Calculated properties

With r2SCAN, we obtain for Mg6PdSn (P4/mmm) an average Bader volume per Mg atom of 8.7 Å3, an average Bader volume per Pd atom of 57.7 Å3 and an average Bader volume per Sn atom of 51.1 Å3.